First-principles data

Task: estimate the r2SCAN meta-GGA result for Y2NiRh4B4 (Fmmm).
Answer: volume per atom 13.0 Å^3/atom

Q: What does r2SCAN+rVV10 give for thallous carbonate (C2/m)?
A: The volume per atom is 17.1 Å^3/atom.

Task: estimate the r2SCAN+U result for Rb2MgV2O7 (P-421m).
Answer: volume per atom 17.8 Å^3/atom

Q: What does r2SCAN+U give for IrVO5 (Pnma)?
A: The volume per atom is 15.3 Å^3/atom.

Q: What does r2SCAN meta-GGA give for Ti4MnBi2 (I4/mcm) (NSP calculation)?
A: The volume per atom is 19.6 Å^3/atom.

Task: estimate the r2SCAN meta-GGA result for NbNiSi (Pnma).
Answer: volume per atom 13.4 Å^3/atom

Task: estimate the DFT (PBEsol) result for Li2BaAu3 (Cmcm).
Answer: volume per atom 21.4 Å^3/atom

Task: estimate the r2SCAN meta-GGA result for La3RuTl (Pnma).
Answer: volume per atom 32.2 Å^3/atom

Task: estimate the r2SCAN meta-GGA result for Mn5Ga6 (C2/m) (no spin).
Answer: volume per atom 13.0 Å^3/atom

Task: estimate the r2SCAN meta-GGA result for TbAgTe2 (P-421m).
Answer: volume per atom 30.0 Å^3/atom

Q: What does r2SCAN+U give for Mn2FeCr3O8 (R-3m)?
A: The volume per atom is 10.8 Å^3/atom.

Task: estimate the r2SCAN+U result for calcium manganate (Pnma).
Answer: volume per atom 10.3 Å^3/atom

Task: estimate the r2SCAN meta-GGA result for CaPo (Fm-3m).
Answer: volume per atom 35.0 Å^3/atom

Task: estimate the r2SCAN+rVV10 result for Na3GdBr6 (P21/c).
Answer: volume per atom 28.9 Å^3/atom

Task: estimate the r2SCAN+rVV10 result for TaTeCl9 (C2/c).
Answer: volume per atom 28.0 Å^3/atom

Task: estimate the r2SCAN meta-GGA result for AgCd2GaO4 (I-42m).
Answer: volume per atom 14.8 Å^3/atom